Simulation summary

r2SCAN meta-GGA run on BN (boron nitride) (F-43m, #216), 30° Shockley partials, Burgers vector 1/6⟨112⟩, line along ⟨110⟩, glide plane (111), core structure: shuffle set, without the glide set's core column, dipole array with cores 12 Å apart (remark: not checked against measurements) finished: d_min(B-N) at the N core = 1.48 Å, largest B–N bond distance at the N core = 1.65 Å